Computed values

When Zr₄InSiC₂ (space group P-6m2) is calculated with GGA-PBEsol, the bulk modulus K is 143 GPa.
We ran PET-OMat-S (machine-learned potential) on Rb₃ScCl₆ (space group R-3) and found that its bulk modulus K is 14 GPa.
When TiZn₂Sn (space group P4/mmm) is calculated with GGA-PBEsol, the bulk modulus K is 107 GPa.
We ran SevenNet-0 (machine-learned potential) on LuCuOS (space group Cmme) and found that its bulk modulus K is 97 GPa.
We ran HSE on Ti₂MoAlN₂ (space group Imm2) and found that its bulk modulus K is 208 GPa.
When YAgGa₂Al (space group I-4m2) is calculated with PET-OMat-S (machine-learned potential), the bulk modulus K is 80 GPa.
When MoZnB4 (space group Immm) is calculated with PET-OMat-S (machine-learned potential), the bulk modulus K is 234 GPa.
When LuAl (space group Pm-3m) is calculated with PET-OMAD-S (machine-learned potential), the bulk modulus K is 73 GPa.
We ran LDA on LiO4Cl (space group I-42m) and found that its bulk modulus K is 37 GPa.
We ran PET-OMat-S (machine-learned potential) on SrHSI (space group P63mc) and found that its bulk modulus K is 19 GPa.
We ran PET-OMAD-S (machine-learned potential) on Cd5STe4 (space group I-4m2) and found that its bulk modulus K is 43 GPa.
When Ba₃Sr₅Ge₁₆ (space group Pm) is calculated with PET-MAD-S 1.6 (machine-learned potential), the bulk modulus K is 34 GPa.
We ran GGA-PBEsol on LaPd₂Sn₂ (space group C2/m) and found that its bulk modulus K is 98 GPa.
When LaCu₂BiO₂S₂ (space group P4mm) is calculated with GGA-PBEsol, the bulk modulus K is 94 GPa.
We ran r²SCAN on Ta₂NbW₃C₄ (space group Pm) and found that its bulk modulus K is 318 GPa.
We ran PET-OMAD-S (machine-learned potential) on LuInB₂O₆ (space group R-3) and found that its bulk modulus K is 136 GPa.